DFT results

| Compound | Space group | Functional | Result |
|---|---|---|---|
| Ti₂Co₂NiCuZnIn | P4/nmm, No. 129 | r2SCAN meta-GGA | compression modulus 151 GPa |
| Li₄OCl₂ | I4/mmm, No. 139 | G₀W₀@r²SCAN, before the exciton | computed G0W0 band gap without excitonic effects 8.16 eV |